scheelite-type lutetium orthovanadate(101) slab (I4_1/a, No. 88), film 13.5 angstroms in thickness | HSE12s (remark: doubtful: it includes the strain energy of another functional's geometry) | surface energy: 1.01 J/m2
Mg2CdHgTe4(11-20) slab (P3m1, No. 156), film 6.9 angstroms in thickness | PBEsol | ionization energy: 5.49 eV
Ga8AsN7 (Fm-3m, No. 225) | PET-OMat-S (machine-learned potential) | formation energy: 0.22 eV/atom
Na9Li6Mg (Pm-3m, No. 221), widely separated impurity pair | LDA | density of states within about 0.4 eV of the Fermi level: 0.504 states/eV per atom
Bi2Te3-type indium(III) telluride, Au_In, 25% Au doping | rVV10 | density of states within about 0.4 eV of the Fermi level: 0.464 states/eV per atom
In4Ga2ScAlO12 (P1, No. 1) | LDA (remark: doubtful: it includes the strain energy of another functional's geometry) | formation energy: -2.32 eV/atom
Ag6ZnSn2 (Immm), (110) surface, 8.5 Å film | HSE06 (remark: doubtful: it includes the strain energy of another functional's geometry) | surface energy: 0.40 J/m2
CaPdSn2 (Cmcm) | r²SCAN | formation energy: -0.69 eV/atom
Zr4PdAu(110) slab (P4/mmm, No. 123), film 7.0 angstroms in thickness | vdW-DF3-opt2 | density of states within about 0.2 eV of the Fermi level: 1.663 states/eV per atom
Zr5Sb3S (P-31m, No. 162), V_S[0], 54 atoms per supercell | HSE06 | density of states within about 0.4 eV of the Fermi level: 0.433 states/eV per atom
MnIn2GeO6 (R3) | LDA | largest spin moment on one atom: 4.706 μB
Ti4MnRh3(110) slab (P4/mmm, No. 123), film 10.5 angstroms in thickness | r2SCAN+rVV10 | work function: 4.49 eV
Sn3Ge4C (P3m1, No. 156) | WC | density of states within about 0.2 eV of the Fermi level: 0.110 states/eV per atom
AlB2-type yttrium diboride, Se_B, site fraction 1/36 | r2SCAN+SOC | substitution energy: -0.01 eV
CdHfF6, (001)-oriented film, ~8 Å thick, outermost F replaced by Cl | r²SCAN | calculated smallest direct gap: 4.379 eV
ZnBi2O4(010) slab (C2/m, No. 12), film 6.8 angstroms in thickness | PBEsol | calculated smallest direct gap: 2.279 eV